3R-molybdenum diselenide (R3m), nanosheet, 4L; r²SCAN+rVV10 (remark: doubtful); electron affinity χ 4.29 eV
WNbSSe<sub>3</sub> (Pmm2); GGA-PBE; density of states within about 0.4 eV of the Fermi energy 0.415 states/eV per atom